Q: What does rVV10 give for TiSi2C2Sn (P3m1)?
A: The mass per unit volume is 4.650 g/cm³, the ⟨d_NN⟩ is 2.091 angstrom, the a-axis length is 3.129 angstrom, the c is 10.39 angstrom and the average Ti-site bond length (first coordination sphere) is 2.690 angstrom.

Q: What does r2SCAN meta-GGA give for WReTe4 (P-6m2)?
A: The DOS within ~0.2 eV of E_F is 0.301 states/eV per atom, the spin polarisation in the vicinity of the Fermi level is 78.06 % and the maximum local spin moment is 0.996 μ_B.

Q: What does DFT (PBEsol) give for wurtzite MnO (P6₃mc) (NM calculation) (remark: doubtful)?
A: The E − E_FM (FM-initialized reference) is 39.34 meV per Mn atom.

Task: estimate the r2SCAN meta-GGA result for YGa2N3 (Cm).
Answer: hole effective mass (harmonic mean over directions) 2.453 m₀

Q: What does MEAM (force field) give for MnFe₂Co₈Ni (Cmm2) ((001) plane strained biaxially by -1.2%)?
A: The volume is 11.2 Å³ per atom.

Task: estimate the r2SCAN meta-GGA result for a 2D slab of VReSe₄ (lattice parameters set to VReS₄ values).
Answer: ⟨d_NN⟩ 2.446 angstrom, thickness between the outermost atoms 3.338 angstrom and mean distance d_avg of the 3 nearest atoms from the Se site 2.458 angstrom

Q: What does DFT (PBEsol) give for InAlGa3Sb5 (Pm) (+1% uniaxial strain along [001])?
A: The volume is 30.1 Å³ per atom.

Q: What does PW91 give for Cd3SeTe2 (Cm) (Cm order with 39% unlike pairs) (remark: doubtful: it includes the strain energy of another functional's geometry)?
A: The ΔE_f is -0.49 eV/atom.

Task: estimate the PBE0 result for PbFe₂TiO₆ (R3).
Answer: theoretical minimum direct band gap 3.291 eV and maximum local spin moment 4.130 μ_B

Task: estimate the r2SCAN meta-GGA result for IrSi (P6₃mc).
Answer: DOS within ~0.2 eV of E_F 0.487 states/eV per atom and Fermi velocity averaged over the Fermi surface 6.199 10⁵ m/s

Task: estimate the PET-OMat-S (machine-learned potential) result for HfSc₂Fe (P4/mmm) (remark: without LO-TO splitting).
Answer: highest-frequency Γ mode without LO–TO splitting 274 cm^-1

Task: estimate the DFT (PBEsol) result for AgCu₃O₂ (Cmce) (-2% uniaxial deformation along [100]).
Answer: theoretical band gap 0.42 eV